First-principles data

Crystal; Case; Method; Remark; Zr-site ECoN; max. Zr displacement from ideal site [Å]; Average bond length at the Ga sites [Å]; Shortest Ga bond length [Å]; Ga-site ECoN; max. Ga displacement from ideal site [Å]
Ga-doped SrZrO3 perovskite with 1 Ga on Zr sites and 1 interstitial hydrogen per 8 f.u.; most stable configuration found, fully relaxed cell, P1 symmetry; r2SCAN+rVV10; not checked against measurements; 6; 0.12; 2.012; 1.912; 5.7; 0.18